Computed values

[HSE06 on r2SCAN+rVV10 geometries] rock salt Al0.75Sc0.25N with B on 12.5% of the cation sites, stress-free, one quasi-random Al30Sc12B6N48 cell (remark: the same calculation in r2SCAN+rVV10 missed its lab check): energy relative to the wurtzite phase = 161.5 meV per formula unit
[DFT (PBEsol)] layered hexagonal (held flat) Al0.75Sc0.25N with Zr on 18.8% of the cation sites and compensating vacancies on 6.25% of the cation sites, stress-free, one quasi-random Al24Sc12Zr9N48 cell (remark: not checked against measurements): energy relative to the wurtzite phase = 21.0 meV per formula unit
[HSE06 on r2SCAN+rVV10 geometries] sphalerite-type Al₀.₆₇Sc₀.₃₃N with B occupying 16.7% of the cation sublattice, stress-free, one quasi-random Al24Sc16B8N48 cell (remark: not checked against measurements): energy relative to the wurtzite phase = 126.7 meV per formula unit
[HSE06 on r2SCAN+rVV10 geometries] B1-phase GaN with Zn occupying 16.7% and Zr occupying 16.7% of cation sites, stress-free, one quasi-random Ga32Zn8Zr8N48 cell (remark: the same calculation in r2SCAN+rVV10 missed its lab check): energy relative to the wurtzite phase = 577.5 meV per formula unit
[HSE06 on r2SCAN+rVV10 geometries] cubic rocksalt (B1) ZnO with 4.17% beryllium substitution on the cation sublattice, stress-free, one quasi-random Zn46Be2O48 cell (remark: the same calculation in r2SCAN+rVV10 missed its lab check): energy relative to the wurtzite phase = 291.6 meV per formula unit
[DFT (LDA)] calcium and hafnium co-doped Al₀.₆₇Sc₀.₃₃N, hexagonal BN-like polymorph with planarity enforced, 2.08% and 2.08% of cation sites respectively, stress-free, one quasi-random Al30Sc16HfCaN48 cell (remark: not checked against measurements): energy relative to the wurtzite phase = 27.2 meV per formula unit
[DFT (r2SCAN)] sphalerite-type GaN with In occupying 16.7% of the cation sublattice, stress-free, one quasi-random Ga40In8N48 cell (remark: not checked against measurements): energy relative to the wurtzite phase = 15.5 meV per formula unit
[HSE06 on r2SCAN+rVV10 geometries] sphalerite-type GaN with Nd occupying 16.7% of the cation sublattice, stress-free, one quasi-random Ga40Nd8N48 cell (remark: not checked against measurements): energy relative to the wurtzite phase = 49.5 meV per formula unit
[DFT (PBEsol)] sphalerite-type ZnO with Cd occupying 8.33% of the cation sublattice, stress-free, one quasi-random Zn44Cd4O48 cell (remark: not checked against measurements): energy relative to the wurtzite phase = 14.0 meV per formula unit
[DFT (PBEsol)] zinc blende AlN with Zn on 16.7% of the cation sites and Hf on 16.7% of the cation sites, stress-free, one quasi-random Al32Zn8Hf8N48 cell (remark: not checked against measurements): energy relative to the wurtzite phase = 28.6 meV per formula unit
[DFT (LDA)] zinc blende AlN with Ca on 18.8% of the cation sites and compensating vacancies on 6.25% of the N sites, stress-free, one quasi-random Al39Ca9N45 cell (remark: not checked against measurements): energy relative to the wurtzite phase = 145.4 meV per formula unit
[DFT (r2SCAN)] zinc blende Al0.75Sc0.25N with Si on 18.8% of the cation sites and compensating vacancies on 6.25% of the cation sites, stress-free, one quasi-random Al24Sc12Si9N48 cell (remark: not checked against measurements): energy relative to the wurtzite phase = 63.6 meV per formula unit
[DFT (r2SCAN)] layered hexagonal phase of ZnO with a cadmium cation fraction of 25%, constrained to stay flat, stress-free, one quasi-random Zn36Cd12O48 cell (remark: not checked against measurements): energy relative to the wurtzite phase = 105.1 meV per formula unit
[DFT (PBEsol)] B1-phase AlN with Ca occupying 4.17% and Zr occupying 4.17% of cation sites, stress-free, one quasi-random Al44Ca2Zr2N48 cell (remark: the same calculation in r2SCAN+rVV10 missed its lab check): energy relative to the wurtzite phase = 204.1 meV per formula unit
[DFT (r2SCAN)] zinc blende AlN with In on 8.33% of the cation sites, stress-free, one quasi-random Al44In4N48 cell (remark: not checked against measurements): energy relative to the wurtzite phase = 40.3 meV per formula unit
[r2SCAN+rVV10] titanium-doped zinc blende Al₀.₇₅Sc₀.₂₅N, 12.5% of cation sites, with vacancy compensation on 4.17% of cation sites, stress-free, one quasi-random Al28Sc12Ti6N48 cell (remark: not checked against measurements): energy relative to the wurtzite phase = 119.2 meV per formula unit
[HSE06 on r2SCAN+rVV10 geometries] B3-type GaN with cation-site occupancies of 25% Mg and 12.5% Nb, stress-free, one quasi-random Ga30Mg12Nb6N48 cell (remark: not checked against measurements): energy relative to the wurtzite phase = 64.8 meV per formula unit
[DFT (LDA)] layered hexagonal phase of Al₀.₈₃Sc₀.₁₇N with a lanthanum cation fraction of 2.08%, constrained to stay flat, stress-free, one quasi-random Al39Sc8LaN48 cell (remark: not checked against measurements): energy relative to the wurtzite phase = 123.8 meV per formula unit
[DFT (r2SCAN)] B1-phase AlN with Mg occupying 16.7% and Si occupying 16.7% of cation sites, stress-free, one quasi-random Al32Mg8Si8N48 cell (remark: the same calculation in r2SCAN+rVV10 missed its lab check): energy relative to the wurtzite phase = 361.7 meV per formula unit
[DFT (LDA)] h-BN-like bulk AlN (layers kept flat) with 8.33 cat.% In overall and alternating In-containing and In-free basal planes, stress-free, Al44In4N48 cell (remark: not checked against measurements): energy relative to the wurtzite phase = 248.0 meV per formula unit
[DFT (r2SCAN)] zinc blende GaN with Er on 41.7% of the cation sites, stress-free, one quasi-random Ga28Er20N48 cell (remark: not checked against measurements): energy relative to the wurtzite phase = 77.6 meV per formula unit
[r2SCAN+rVV10] layered hexagonal phase of Al₀.₈₃Sc₀.₁₇N with an indium cation fraction of 2.08%, constrained to stay flat, stress-free, one quasi-random Al39Sc8InN48 cell (remark: not checked against measurements): energy relative to the wurtzite phase = 157.7 meV per formula unit
[DFT (LDA)] rock salt Al0.75Sc0.25N with Ge on 18.8% of the cation sites and compensating vacancies on 6.25% of the cation sites, stress-free, one quasi-random Al24Sc12Ge9N48 cell (remark: the same calculation in r2SCAN+rVV10 missed its lab check): energy relative to the wurtzite phase = 106.6 meV per formula unit
[DFT (r2SCAN)] Ge-doped layered hexagonal GaN with charge-compensating cation vacancies (Ge on 12.5%, vacancies on 4.17% of cation sites), layers held flat, stress-free, one quasi-random Ga40Ge6N48 cell (remark: not checked against measurements): energy relative to the wurtzite phase = 429.9 meV per formula unit
[DFT (r2SCAN)] cubic rocksalt (B1) AlN with 2.08% boron substitution on the cation sublattice, stress-free, one quasi-random Al47BN48 cell (remark: the same calculation in r2SCAN+rVV10 missed its lab check): energy relative to the wurtzite phase = 365.0 meV per formula unit
[DFT (LDA)] zinc blende Al0.75Sc0.25N with P on 8.33% of the anion sites, stress-free, one quasi-random Al36Sc12P4N44 cell (remark: not checked against measurements): energy relative to the wurtzite phase = 109.5 meV per formula unit
[DFT (LDA)] sphalerite-type AlN with In occupying 25% of the cation sublattice, stress-free, one quasi-random Al36In12N48 cell (remark: not checked against measurements): energy relative to the wurtzite phase = -19.4 meV per formula unit
[DFT (LDA)] zinc-blende Al₀.₆₇Sc₀.₃₃N co-doped with 4.17% Mg on the cation sublattice and 4.17% O on the anion sublattice, stress-free, one quasi-random Al30Sc16Mg2N46O2 cell (remark: not checked against measurements): energy relative to the wurtzite phase = 113.7 meV per formula unit
[HSE06 on r2SCAN+rVV10 geometries] zinc and silicon co-doped Al₀.₇₅Sc₀.₂₅N, hexagonal BN-like polymorph with planarity enforced, 2.08% and 2.08% of cation sites respectively, stress-free, one quasi-random Al34Sc12SiZnN48 cell (remark: not checked against measurements): energy relative to the wurtzite phase = 120.7 meV per formula unit
[DFT (LDA)] rock salt AlN with Dy on 16.7% of the cation sites, stress-free, one quasi-random Al40Dy8N48 cell (remark: the same calculation in r2SCAN+rVV10 missed its lab check): energy relative to the wurtzite phase = 283.7 meV per formula unit
[r2SCAN+rVV10] rock salt Al0.75Sc0.25N with compensating vacancies on 4.17% of the cation sites and compensating vacancies on 4.17% of the N sites, stress-free, one quasi-random Al34Sc12N46 cell (remark: this method missed its lab check): energy relative to the wurtzite phase = 91.5 meV per formula unit
[DFT (r2SCAN)] zinc and molybdenum co-doped GaN, hexagonal BN-like polymorph with planarity enforced, 12.5% and 4.17% of cation sites respectively, stress-free, one quasi-random Ga40Zn6Mo2N48 cell (remark: not checked against measurements): energy relative to the wurtzite phase = 371.9 meV per formula unit